Calculated properties

NiAl(110) + 4.3 Cl/nm² (adsorbed on the bare surface), reaction 1/2 Cl2(g) → Cl(surface), 0.92 nm² cell
functional: r²SCAN+rVV10
remark: this method missed its lab check
mean reaction energy (from zero up to this coverage): -2.14 eV
mean reaction energy (from 1.1 per nm² up to this coverage): -2.16 eV

one potassium atom on an unsupported 1T-ZrS2 monolayer with two sulfur vacancies, one on each side, at the closest possible distance
functional: rev-vdW-DF2 on r²SCAN+rVV10 geometries
remark: the same calculation in r2SCAN+rVV10 missed its lab check; includes a lasting relaxation of the sheet; the empty opening is metastable
binding energy (at its deepest site, against the free atom, positive if bound): 2.84 eV
energy relative to the free atom (at the transition state for passing through): -0.44 eV
energy relative to an adatom on the pristine sheet (at its deepest site): -0.01 eV
energy relative to an adatom on the pristine sheet (at the transition state for passing through): 2.39 eV

the gas-phase dissociation V(OH)2 → V(OH) + OH
functional: ωB97M-V//ωB97X-D3(BJ)
remark: not checked against measurements
bond dissociation energy at 0 K: 5.14 eV

amorphous phase of In-Ga-Zn-O with 10:1:1 cation stoichiometry, O atom (neighbours In at 2.11 Å (which has 5 O), In at 2.23 Å (4 O), In at 2.25 Å (5 O), In at 2.34 Å (5 O); 2.09 Å from the defect) at an O vacancy (charge +2; the missing O was bonded to 4 In; nearest metals In at 2.1 Å, In at 2.3 Å, In at 2.7 Å, In at 2.9 Å and In at 3.2 Å)
functional: r²SCAN with a full core hole
remark: such values missed their lab check; a learned potential made the glass
shift of the onset of the O K-edge absorption (relative to the same atom without the defect): 0.20 eV
shift of the centroid of the O K-edge absorption (relative to the same atom without the defect): -0.05 eV